First-principles data

compound, symmetry, case, experiment, method, remark, result
InGa5Se2S4, #8, "free-standing 2D crystal, number of layers: 1", -, HSE12, doubtful, electron affinity (EA) 3.57 eV
BaPdGe3, #107, -, -, optB88-vdW, -, DOS near EF (about ±0.2 eV) 0.380 states/eV per atom
Fr2Ni3Te4, #69, -, -, HISS, -, calculated direct band gap 2.214 eV; directionally averaged hole effective mass (harmonic mean) 0.558 m0
Mg3RuPd2Sn3(10-10) surface, #189, 13.1 Å thick, -, r2SCAN, -, DOS near EF (about ±0.2 eV) 0.532 states/eV per atom
Hf2RuRh, #225, "iron on the rhodium site (FeRh), 1-in-8 replacement", -, r2SCAN, -, DOS spin polarization near EF 6.54 %
CoPdNi(001) surface, #12, 10.1 Å thick, -, r2SCAN, -, magnetization M 1.03 μB per atom
CaIr4Si2, P42/mnm, -, -, PET-OMat-S (machine-learned potential), -, "stiffness matrix element C44 69.40 GPa; polycrystalline Poisson's ratio ν (Hill average) 0.332; aggregate compressional wave velocity VP 4.767 km s⁻¹; speed of sound (shear waves, polycrystal) 2.391 km s⁻¹; θD from the mean sound velocity 316.8 K"
Al2NP(11-20) surface, #160, 6.9 Å thick, -, LAK, -, ionization energy 5.54 eV
Zr4CuGa(101) surface, #124, 8.1 Å thick, -, HSE06, -, calculated bandgap 0.00 eV
Sn2PtSe6, #148, "free-standing 2D crystal, number of layers: 1", -, vdW-DF3-opt2, -, electron effective mass m* 0.64 m0
Ba2Cu6P3(10-10) surface, #189, 13.3 Å thick, -, HSE06, doubtful: it includes the strain energy of another functional's geometry, surface energy γ 0.55 J m⁻²
CuAu-ordered CuInS2, P-4m2, "Se substituting for In, 1 in 8", "undoped CuInS2 (chalcopyrite, I-42d): band gap 1.55 eV (direct)", HISS, -, calculated largest spacing between adjacent energy levels near the Fermi level 0.990 eV; calculated E_LUMO − E_HOMO 0.594 eV; total spin moment ms of the cell 1 μB; largest atomic spin magnetic moment 0.348 μB